DFT results

Sn3AsTe2 [P-1], point defect Cl_Te, 1 in 12 by HSE (remark: doubtful: it includes the strain energy of another functional's geometry) => substitution energy E_sub -0.80 eV
V-Pd compound V5Pd7 [C2/m], (1 0 0) face, 4.1 Å film by MEAM (force field) => specific surface energy 2.28 J m-2
Zr-Pd-In compound ZrPd5In4 [P4/mmm], (1 1 0) face, 9.4 Å film by HSE (remark: doubtful: it includes the strain energy of another functional's geometry) => specific surface energy 0.95 J m-2
sodium tantalum vanadium selenide Na2TaVSe4 [P-6m2] by GGA-PBEsol => E_form -0.93 eV atom⁻¹
Ta2Ti3C5 [R-3m], neutral Ti vacancy (site 2 of 2), 40-atom cell, from the pure elements by HSE (remark: doubtful: it includes the strain energy of another functional's geometry) => E_f 8.32 eV
V-Rh compound VRh [Cmmm], (1 0 0) face, 14.4 Å film by PET-OMat-S (machine-learned potential) => specific surface energy 2.60 J m-2
Hf-Fe-Pt compound Hf4FePt [P4/mcc], (1 0 1) face, 4.2 Å film by GGA-PBEsol => specific surface energy 2.01 J m-2
cadmium zinc oxide CdZnO2 [P3m1], point defect In_Cd (site 2 of 3), 16.7% In by r²SCAN => calculated gap between the highest occupied and lowest unoccupied levels 0.000 eV
Co [Fm-3m], (110) surface, 3.7 Å film by GGA-PBEsol => WF 4.48 eV; vs experimental value: Co (fcc, Fm-3m): work function = 5 eV
SiS2 [Pna21], (1 0 0) face, 11.7 Å film by HSE => E_vac − E_CBM 4.63 eV
CdC2O4 [P21/c], point defect Si_C, 1 in 8 by HSEsol => calculated largest eigenvalue gap in the neighborhood of the Fermi level 4.345 eV, calculated gap between the highest occupied and lowest unoccupied levels 4.345 eV
CrAu4 [I4/m] by LDA => magnetic moment 0.73 Bohr magnetons per atom
potassium gallium selenide KGaSe2 [C2/c] by r2SCAN+rVV10 => electron effective mass m* 0.93 mₑ
La6IrCo [R-3] by GGA-PBEsol => electronic DOS in a window of about ±0.4 eV centered on the Fermi energy 1.144 states/eV per atom
Mg-La-In compound Mg2La3In [P4/mmm], (1 1 0) face, 8.3 Å film by MS1 (remark: doubtful: it includes the strain energy of another functional's geometry) => specific surface energy 0.79 J m-2
Mg-Y-Lu-Co compound Mg3Y3LuCo2 [Pm] by OFR2 (remark: doubtful: it includes the strain energy of another functional's geometry) => ΔH_mix relative to Mg3Y4Co2 (P2/m) and Mg3Lu4Co2 (P2/m) -1.149 meV per atom